Calculated properties

crystal & system & method & remark & result \\
\hline
amorphous In-Ga-Zn oxide (In:Ga:Zn = 1:1:2) & Zn atom (bonded to 4 O; 3.79 Å from the defect) at an O vacancy (charge +2; the missing O was bonded to 1 In and 2 Ga; nearest metals In at 2.2 Å, Ga at 3.0 Å, Ga at 3.0 Å, Zn at 3.1 Å and Ga at 3.4 Å) & DFT-r2SCAN & such values missed their lab check; a learned potential made the glass & ⁶⁷Zn NMR quadrupolar coupling parameter C_Q -24.8 MHz; electric field gradient asymmetry parameter 0.45 \\
non-crystalline In–Ga–Zn oxide with [In]:[Ga]:[Zn] = 1:3:6 & Zn atom (bonded to 4 O; to 3 O without the defect; 3.88 Å from the defect) at an O vacancy holding one H (charge -1; as H on metal; the missing O was bonded to 1 Ga and 2 Zn; nearest metals Ga at 1.5 Å, Zn at 1.7 Å, Zn at 1.8 Å, Zn at 2.7 Å and Ga at 3.3 Å) & LAK on r²SCAN geometries & such values missed their lab check; a learned potential made the glass; metals trap two of the electrons, and in HSE06 such forms are almost never as stable as charge +1 & ⁶⁷Zn NMR quadrupolar coupling parameter C_Q 27.9 MHz \\
melt-quenched amorphous InGaZnO$_4$ (quench rate 3 K/ps) & Zn atom (bonded to 4 O; 3.08 Å from the defect) at an O vacancy holding one H (charge +1; as H on metal; the missing O was bonded to 1 Ga and 3 Zn; nearest metals Ga at 1.8 Å, Zn at 1.9 Å, Zn at 2.9 Å, Zn at 3.1 Å and Ga at 3.3 Å) & LAK on r²SCAN geometries & such values missed their lab check; a learned potential made the glass; includes a lasting rearrangement of the glass & ⁶⁷Zn NMR quadrupolar coupling parameter C_Q -22.4 MHz \\
amorphous In-Ga-Zn oxide (In:Ga:Zn = 1:2:1) & Zn atom (bonded to 4 O; 3.77 Å from the defect) at interstitial H (charge -1; as H on metal; nearest metals Zn at 1.8 Å, In at 1.9 Å, Zn at 2.8 Å, Ga at 3.0 Å and Zn at 3.2 Å) & DFT-r2SCAN & such values missed their lab check; a learned potential made the glass; usually not the lowest form at this charge; includes a lasting rearrangement of the glass & ⁶⁷Zn NMR quadrupolar coupling parameter C_Q -13.4 MHz; electric field gradient asymmetry parameter 0.34 \\
a-InZnO (In:Zn = 1:5) & Zn atom (bonded to 4 O; 2.40 Å from the defect) at interstitial H (charge -1; as a hydroxyl; nearest metals Zn at 2.4 Å, Zn at 2.4 Å, Zn at 2.6 Å, Zn at 2.8 Å and Zn at 2.9 Å) & DFT-r2SCAN & such values missed their lab check; a learned potential made the glass; it may ionize in a larger cell; metals trap two of the electrons, and in HSE06 such forms are almost never as stable as charge +1; includes a lasting rearrangement of the glass & ⁶⁷Zn NMR quadrupolar coupling parameter C_Q 20.9 MHz; electric field gradient asymmetry parameter 0.39 \\
a-GaZnO (Ga:Zn = 1:2) & Zn atom (bonded to 4 O at 1.92 to 2.13 Å), quenched, defect-free, sample ID 1 & LAK on r²SCAN geometries & such values missed their lab check; a learned potential made the glass & ⁶⁷Zn NMR quadrupolar coupling parameter C_Q 23.7 MHz \\
non-crystalline In–Ga–Zn oxide with [In]:[Ga]:[Zn] = 1:1:4 & Zn atom (bonded to 4 O at 1.87 to 2.13 Å) (the higher in coupling of 2 such), quenched, defect-free, sample ID 2 & LAK on r²SCAN geometries & such values missed their lab check; a learned potential made the glass; the sign means little, as η is near 1 & ⁶⁷Zn NMR quadrupolar coupling parameter C_Q 28.9 MHz \\
non-crystalline In–Ga–Zn oxide with [In]:[Ga]:[Zn] = 5:1:6 & Zn atom (bonded to 3 O; to 4 O without the defect; 3.55 Å from the defect) at an O vacancy holding one H (charge +1; as H on metal; the missing O was bonded to 2 In and 2 Zn; nearest metals Zn at 2.0 Å, In at 2.2 Å, Zn at 2.2 Å, In at 2.3 Å and Ga at 3.7 Å) & HSE06 on r²SCAN geometries & such values missed their lab check; a learned potential made the glass & ⁶⁷Zn NMR quadrupolar coupling parameter C_Q 51.3 MHz \\
amorphous In-Ga-Zn oxide (In:Ga:Zn = 4:2:3) & Zn atom (with a share of the trapped electrons; neighbours O at 1.92, 2.01 and 2.09 Å; nearest metal In at 2.65 Å; 4.87 Å from the defect) at interstitial H (charge -1; as a hydroxyl; nearest metals In at 2.6 Å, In at 2.8 Å, Zn at 2.8 Å, In at 2.9 Å and Zn at 3.0 Å) & DFT-r2SCAN & such values missed their lab check; a learned potential made the glass; it may ionize in a larger cell; metals trap two of the electrons, and in HSE06 such forms are almost never as stable as charge +1 & ⁶⁷Zn NMR quadrupolar coupling parameter C_Q -17.9 MHz; electric field gradient asymmetry parameter 0.65 \\
non-crystalline In–Ga–Zn oxide with [In]:[Ga]:[Zn] = 2:1:1 & Zn atom (bonded to 5 O at 1.93 to 2.28 Å), quenched, defect-free, sample ID 3 & HSE06 on r²SCAN geometries & such values missed their lab check; a learned potential made the glass & ⁶⁷Zn NMR quadrupolar coupling parameter C_Q -20.6 MHz \\
a-InZnO (In:Zn = 1:3) & Zn atom (bonded to 4 O; to 5 O without the defect; 3.72 Å from the defect) at an O vacancy (charge +2; the missing O was bonded to 2 In and 2 Zn; nearest metals In at 2.2 Å, Zn at 2.5 Å, Zn at 2.5 Å, In at 2.7 Å and In at 3.2 Å) & HSE06 on r²SCAN geometries & such values missed their lab check; a learned potential made the glass & ⁶⁷Zn NMR quadrupolar coupling parameter C_Q -13.3 MHz \\
non-crystalline In–Ga–Zn oxide with [In]:[Ga]:[Zn] = 3:1:1 & Zn atom (bonded to 4 O; 2.45 Å from the defect) at interstitial H (charge +1; as a hydroxyl; nearest metals Zn at 2.4 Å, Zn at 2.4 Å, In at 2.6 Å, Zn at 2.8 Å and Zn at 2.9 Å) & HSE06 on r²SCAN geometries & such values missed their lab check; a learned potential made the glass & ⁶⁷Zn NMR quadrupolar coupling parameter C_Q 25.0 MHz \\
amorphous In-Ga-Zn oxide (In:Ga:Zn = 5:1:3) & Zn atom (bonded to 4 O; 3.92 Å from the defect) at an O vacancy (charge 0; the missing O was bonded to 2 In, 1 Ga and 1 Zn; nearest metals Ga at 1.7 Å, Zn at 1.7 Å, In at 2.5 Å, In at 3.0 Å and Ga at 3.5 Å) & HSE06 on r²SCAN geometries & such values missed their lab check; a learned potential made the glass & ⁶⁷Zn NMR quadrupolar coupling parameter C_Q 21.2 MHz \\
non-crystalline In–Ga–Zn oxide with [In]:[Ga]:[Zn] = 1:3:2 & Zn atom (bonded to 4 O at 1.92 to 2.06 Å) (the lower in coupling of 2 such), quenched, defect-free, sample ID 3 & LAK on r²SCAN geometries & such values missed their lab check; a learned potential made the glass & ⁶⁷Zn NMR quadrupolar coupling parameter C_Q 11.6 MHz \\